{"compound": "anatase TiO2 with 2 In for Ti and 1 O vacancy in 8 formula units", "system": "lowest arrangement found, stress-free, space group P1, the ideal anatase cell's axes a ≤ b, single domain at 0 K and fixed strain", "method": "DFT-LDA", "remark": "the same calculation in r2SCAN+rVV10 missed its lab check; the anatase cell is probably only metastable; the anatase cell is partly reconstructed", "b-axis large-signal dielectric constant κ for a ±1 MV/cm field swing": 21.8, "change in b-axis polarization from 0 to 1 MV/cm, for the stiffer sign of the field [μC/cm2]": 1.84, "charged energy density for a b-axis field of 1 MV/cm with the dielectrically stiffer polarity [J/cm³]": 0.92, "induced polarisation along the b axis at 1 MV/cm (softer polarity) [μC/cm2]": 1.85, "stored energy density ∫E dP from 0 to 1 MV/cm along b, on the softer side of the P–E curve [J/cm³]": 0.92}
{"compound": "dissociation of adsorbed HCOOH into adsorbed CHOH and O on Ni(111)", "method": "harmonic transition-state theory on RPBE//rev-vdW-DF2", "log10 of the rate constant of the forward reaction in s⁻¹ at 200 °C": -2.8, "log10 of the rate constant of the forward reaction in s⁻¹ at 300 °C": -0.2, "log10 of the rate constant of the forward reaction in s⁻¹ at 400 °C": 1.6, "log10(k_rev/s⁻¹) at 300 °C, per site at unit coverages": 4.1, "log10 of the reactive uptake coefficient per gas-surface collision at T = 300 °C": -16.4}